{"compound": "initially clean Cu(110) after adsorption of 5.6 I atoms per nm²", "system": "0.72 nm^2 surface supercell", "method": "r2SCAN+rVV10", "avg. Bader partial charge prior to modification, surface Cu binding 2 added I [e]": 0.00, "post-modification mean Bader charge of surface Cu bound to 2 added I [e]": 0.14, "average initial length of the Cu–Cu back bonds left unbroken by the modification, for surface Cu atoms that bond to 2 added I [Å]": 2.474, "dbb(Cu–Cu), mean over intact back bonds, after modification, surface Cu bonded to 2 added I [Å]": 2.513}